DFT results

- (001)-oriented rock-salt lithium chloride surface, t<sub>film</sub> = 15.4 Å: DFT-LDA (remark: doubtful: it includes the strain energy of another functional's geometry) surface formation energy 0.31 J/m²
- MgSnAs2 [R3m], (11-20) surface, 4.3 Å film: vdW-DF-cx (remark: doubtful: it includes the strain energy of another functional's geometry) surface formation energy 0.55 J/m²
- (001)-oriented IrCoSi<sub>2</sub> surface [P2<sub>1</sub>], t<sub>film</sub> = 9.2 Å: DFT (PBEsol) surface formation energy 1.83 J/m²
- (100)-oriented hafnium titanate surface [C2/m], t<sub>film</sub> = 5.1 Å: WC (remark: doubtful: it includes the strain energy of another functional's geometry) surface formation energy 1.18 J/m²
- (100)-oriented NbW surface [Cmmm], t<sub>film</sub> = 8.1 Å: DFT (PBE) surface formation energy 3.20 J/m²
- (11-20)-oriented TiSiC<sub>2</sub> surface [P3m1], t<sub>film</sub> = 8.0 Å: PET-OMAD-S+D3(BJ) (machine-learned potential) surface formation energy 2.55 J/m²
- (001)-oriented CoNiAl<sub>2</sub> surface [P2<sub>1</sub>], t<sub>film</sub> = 9.1 Å: MACE-MPA-0 (machine-learned potential) surface formation energy 2.48 J/m²
- (110)-oriented TiNiSi surface [F-43m], t<sub>film</sub> = 9.9 Å: r2SCAN meta-GGA (remark: doubtful: it includes the strain energy of another functional's geometry) surface formation energy 2.56 J/m²
- (100)-oriented ThRh<sub>2</sub>Si<sub>2</sub> surface [I4/mmm], t<sub>film</sub> = 4.1 Å: r2SCAN meta-GGA surface formation energy 1.93 J/m²
- (110)-oriented TiSnS<sub>4</sub> surface [Imma], t<sub>film</sub> = 10.0 Å: DFT-LDA (remark: doubtful: it includes the strain energy of another functional's geometry) surface formation energy 0.42 J/m²
- (010)-oriented Mn<sub>2</sub>FeCo surface [Immm], t<sub>film</sub> = 3.9 Å: DFT (PBEsol) (remark: doubtful) surface formation energy 2.77 J/m²
- (0001)-oriented beta-trisilicon tetranitride surface, t<sub>film</sub> = 4.4 Å: MACE-MPA-0 (machine-learned potential) surface formation energy 2.65 J/m² [expt.: Si3N4 (phase not stated): mean surface energy 1.8 J/m² (clean powder surface)]
- (100)-oriented NbNO surface [I4<sub>1</sub>md], t<sub>film</sub> = 5.9 Å: SCAN (remark: doubtful: it includes the strain energy of another functional's geometry) surface formation energy 0.94 J/m²
- (110)-oriented β-nickel monoaluminide surface, t<sub>film</sub> = 6.1 Å: DFT (PBE) surface formation energy 1.57 J/m²
- (001)-oriented B1 cerium monotelluride surface, t<sub>film</sub> = 6.2 Å: DFT (PBEsol) surface formation energy 0.48 J/m²
- (11-20)-oriented TiCrC<sub>2</sub> surface [R-3m], t<sub>film</sub> = 4.4 Å: optB86b-vdW (remark: doubtful: it includes the strain energy of another functional's geometry) surface formation energy 3.31 J/m²
- PdPt3 [Pm-3m], (111) surface, 9.1 Å film: DFT (PBE) surface formation energy 1.49 J/m²
- (010)-oriented TiMo surface [Cmmm], t<sub>film</sub> = 6.9 Å: DFT-LDA (remark: doubtful: it includes the strain energy of another functional's geometry) surface formation energy 2.52 J/m²
- (100)-oriented Cd<sub>4</sub>HgTe<sub>5</sub> surface [Imm2], t<sub>film</sub> = 6.9 Å: DFT (PBEsol) surface formation energy 0.27 J/m²
- InGaO3 [R-3], (0001) surface, 9.5 Å film: WC (remark: doubtful: it includes the strain energy of another functional's geometry) surface formation energy 1.18 J/m²
- (100)-oriented Cu<sub>3</sub>Sn surface [Pmmn], t<sub>film</sub> = 8.7 Å: DFT-LDA (remark: doubtful: it includes the strain energy of another functional's geometry) surface formation energy 1.30 J/m²
- GeO2 [C2/m], (001) surface, 12.8 Å film: PET-MAD-S 1.6 (machine-learned potential) surface formation energy 0.47 J/m²
- (11-20)-oriented wurtzite indium monoantimonide surface, t<sub>film</sub> = 4.7 Å: PET-OMat-S (machine-learned potential) surface formation energy 0.29 J/m²
- (010)-oriented Ni<sub>2</sub>PAs surface [C2/m], t<sub>film</sub> = 3.5 Å: PET-OMat-S (machine-learned potential) surface formation energy 0.57 J/m²
- (010)-oriented GeSiN<sub>2</sub>O surface [Cm], t<sub>film</sub> = 9.0 Å: PET-OMAD-S (machine-learned potential) surface formation energy 1.90 J/m²
- (110)-oriented Heusler-type trimanganese silicide surface, t<sub>film</sub> = 7.9 Å: DFT (PBEsol) (remark: doubtful) surface formation energy 3.03 J/m²
- Ta2NbC3 [Immm], (010) surface, 4.5 Å film: r2SCAN meta-GGA (remark: doubtful: it includes the strain energy of another functional's geometry) surface formation energy 1.74 J/m²
- LaTaO4 [C2/c], (010) surface, 11.4 Å film: DFT (PBEsol) surface formation energy 1.17 J/m²
- (010)-oriented TaNbAsP surface [Imm2], t<sub>film</sub> = 6.8 Å: DFT (PBE) surface formation energy 2.39 J/m²
- (010)-oriented m-hafnium(IV) oxide surface, t<sub>film</sub> = 5.2 Å: DFT (PBEsol) surface formation energy 2.67 J/m²
- (001)-oriented elemental sulfur surface [Cmmm], t<sub>film</sub> = 12.9 Å: DFT (PBE) surface formation energy 0.07 J/m²
- (110)-oriented Cu<sub>2</sub>HgZn surface [Pmmm], t<sub>film</sub> = 6.4 Å: DFT (PBE) (remark: doubtful: it includes the strain energy of another functional's geometry) surface formation energy 0.65 J/m²